Computed values

Zn2SnO4 (P4122) with Ga on 12.5% of the Zn sites (3.1×10²¹ cm⁻³), periodic array of neutral dopants, site beside 6 O, at the undoped r2SCAN lattice, site symmetry 2, no spin-orbit coupling by r2SCAN (remark: not checked against measurements; another form is close in energy, and other methods may prefer it) -> ratio of free-electron concentration to dopant concentration 1
MoSe2 (2H polytype, P63/mmc) containing 6.7×10²⁰ Cl atoms per cm³ on 2.08% of its Se lattice sites, layered bulk, q = 0 dopants in a periodic supercell, cell fixed at the host r2SCAN+rVV10 lattice, dopant site 3m, spin-orbit coupling not included by HSE06 on r2SCAN+rVV10 geometries (remark: not checked against measurements; another form is close in energy, and other methods may prefer it; one dopant per cell can't show mixed charge states) -> ratio of free-electron concentration to dopant concentration 1
α-Ga2O3 (R-3c) containing 2.6×10²¹ cm⁻³ substitutional Zr on Ga sites (6.25% site fraction), neutral dopants on a regular lattice, r2SCAN cell of the dopant-free crystal, SOC off by LAK on r2SCAN geometries (remark: not checked against measurements; one dopant per cell can't show mixed charge states; dopant states pin the Fermi level, so the carrier count is an estimate) -> ratio of free-electron concentration to dopant concentration 0.85
ZnO (space group P63mc) doped with 1.2×10²¹ cm⁻³ Ce (2.78% of the Zn sublattice), dopants neutral and periodically arranged, cell fixed at undoped r2SCAN, Wyckoff site symmetry m, no SOC by HSE06 on r2SCAN geometries (remark: not checked against measurements; another form is close in energy, and other methods may prefer it; one dopant per cell can't show mixed charge states) -> ratio of free-electron concentration to dopant concentration 1
Si3Ge:As (P-4m2, [As] = 1.9×10²⁰ cm⁻³, 0.521% of Si sites), chemically ordered alloy, neutral supercell dopants, site coordinated by 2 Si + 2 Ge, host r2SCAN lattice constants, mm2 site symmetry, SOC neglected by r2SCAN (remark: not checked against measurements; another form is close in energy, and other methods may prefer it) -> ratio of free-electron concentration to dopant concentration 1
substitutionally Al-doped w-CdSe (P6_3mc), Al on 6.25% of the Cd sites, 1.1×10²¹ cm⁻³, neutral dopant repeated periodically, cell clamped at the dopant-free r2SCAN+rVV10 lattice, SO coupling ignored by r2SCAN (remark: not checked against measurements) -> ratio of free-electron concentration to dopant concentration 1
MgZnO2 (Pmc2₁) with 12.5% Ce substitution for Mg (2.6×10²¹ cm⁻³), periodically doped ordered alloy, neutral impurities, r2SCAN cell parameters from before doping, excluding SOC by LAK on r2SCAN geometries (remark: not checked against measurements; one dopant per cell can't show mixed charge states) -> ratio of free-electron concentration to dopant concentration 1
α-Ga2O3 (R-3c) with Ce on 3.12% of the Ga sites (1.3×10²¹ cm⁻³), periodic array of neutral dopants, at the undoped r2SCAN lattice, no spin-orbit coupling by LAK on r2SCAN geometries (remark: not checked against measurements; one dopant per cell can't show mixed charge states; dopant states pin the Fermi level, so the carrier count is an estimate) -> ratio of free-electron concentration to dopant concentration 0.07
rutile GeO2:Ta (P42/mnm) with Ta_Ge on 2.08% of Ge sites, 7.5×10²⁰ cm⁻³, neutral dopants on a regular lattice, r2SCAN cell of the dopant-free crystal, SOC off by r2SCAN (remark: not checked against measurements; one dopant per cell can't show mixed charge states; dopant states pin the Fermi level, so the carrier count is an estimate) -> ratio of free-electron concentration to dopant concentration 0.27
AlP (F-43m) with Sn on 3.12% of the Al sites (7.6×10²⁰ cm⁻³), periodic array of neutral dopants, at the undoped r2SCAN lattice, no spin-orbit coupling by HSE06 on r2SCAN geometries (remark: not checked against measurements) -> ratio of free-electron concentration to dopant concentration 1, calculated forbidden energy gap of the dopant-free host 2.285 eV
O-site-doped In2O3 (Ia-3) with [Br]/([Br] + [O]) = 1.04% (4.8×10²⁰ cm⁻³), neutral dopants on a regular lattice, r2SCAN cell of the dopant-free crystal, SOC off by LAK on r2SCAN geometries (remark: not checked against measurements) -> ratio of free-electron concentration to dopant concentration 1
ZnO (space group P6_3mc) doped with 5.9×10²⁰ cm⁻³ of Bi replacing 1.39% of the Zn atoms, neutral dopants on a regular lattice, r2SCAN cell of the dopant-free crystal, SOC off by r2SCAN (remark: not checked against measurements; one dopant per cell can't show mixed charge states) -> ratio of free-electron concentration to dopant concentration 1
anatase-phase TiO2 (space group I41/amd) with 3.12% of the Ti atoms replaced by Sb (9.1×10²⁰ cm⁻³), neutral dopants on a regular lattice, r2SCAN cell of the dopant-free crystal, SOC off by TASK on r2SCAN geometries (remark: not checked against measurements) -> ratio of free-electron concentration to dopant concentration 1
Al-doped Zn2SnO4 (P4122) with 3.12% of the Zn sites substituted (7.7×10²⁰ cm⁻³), r2SCAN cell dimensions of the dopant-free crystal, periodic neutral dopants on 6-coordinate sites with O ligands, spin-orbit effects excluded by TASK on r2SCAN geometries (remark: not checked against measurements) -> ratio of free-electron concentration to dopant concentration 1
substitutionally Ga-doped w-CdSe (P6_3mc), Ga on 6.25% of the Cd sites, 1.1×10²¹ cm⁻³, neutral dopant repeated periodically, cell clamped at the dopant-free r2SCAN+rVV10 lattice, SO coupling ignored by LAK on r2SCAN geometries (remark: not checked against measurements; one dopant per cell can't show mixed charge states) -> ratio of free-electron concentration to dopant concentration 1
InN (space group P6_3mc) doped with 8.9×10²⁰ cm⁻³ of Se replacing 2.78% of the N atoms, neutral dopants on a regular lattice, r2SCAN cell of the dopant-free crystal, SOC off by LAK on r2SCAN geometries (remark: not checked against measurements) -> ratio of free-electron concentration to dopant concentration 1